Computed values

free-standing brookite TiO2(001) slab with 6 cation layers, indexed in a 9.2 × 5.4 × 5.1 Å basis, double-sided H2O adsorption, 7 per side per 50 Å² cell
functional: PBEsol on r2SCAN+rVV10 geometries
remark: not checked against measurements; some molecules are loosely bound and turn easily; sensitive to the arrangement of H
absolute electrostatic potential energy difference between the vacuum regions on either side of the slab: 0.01 eV